| formula | system | functional | remark | lower limit of log10 of the uptake rate on ruthenium (0001) over that on fluorinated Si3N4 at 150 °C | upper limit of the uptake-rate contrast in decades, Ru(0001) over fluorinated Si3N4, at 150 °C |
|---|---|---|---|---|---|
| bare Ru(0001) compared with amorphous Si3N4 with 4.3 F and 4.3 NH per nm² | initial uptake of bis(cyclopentadienyl)ruthenium with no inhibitor, precursor at 10 Pa | transition-state theory on rev-vdW-DF2//r2SCAN+rVV10 (no better than guessing on published processes) | this method missed its lab check on sticking probabilities; first steps on ideal surfaces, not a film's selectivity; one patch of a glass that a learned potential made; the limits are for a further step that takes 1 s or no time; the slab has a lower form; this approach missed its lab check on selectivity; uptake on Ru(0001) may be too high; uptake on fluorinated Si3N4 may be too high | 25.2 | 27.5 |